Calculated properties

With transition-state theory on HSE06-D3(BJ)//r2SCAN+rVV10, we obtain for MoCl5 adsorbed on a full inhibitor layer of bis(dimethylamino)dimethylsilane (bound by SiMe2(NMe2)2 + H* → SiC4H12N* + C2H7N; 1.7 per nm²), less one molecule per cell, on a-HfO2 (6.7 OH/nm²) (1.19 nm² cell, gas at 10 Pa) (remark: not checked against measurements; its electronic state is in doubt; one patch of a glass that a learned potential made; with estimated vibrations) a lg θeq for molecular adsorption at 400 °C, with no reactions considered of -7.1.
Calculations on tris(dimethylamino)silane adsorbed on a full inhibitor layer of (dimethylamino)trimethylsilane (bound by SiMe3(NMe2) + H* → SiC3H9* + C2H7N; 0.7 per nm²) on methylated a-SiO2 representing SiOCH, with surface densities of 2.8 nm⁻² for Si-CH3 and 1.4 nm⁻² for OH (1.45 nm² cell, gas at 10 Pa) with transition-state theory on ωB97M-V//r2SCAN+rVV10 (remark: not checked against measurements; one patch of a glass that a learned potential made; the slab may have a lower form; with estimated vibrations) yield a lg θeq for molecular adsorption at 250 °C, with no reactions considered of -7.1.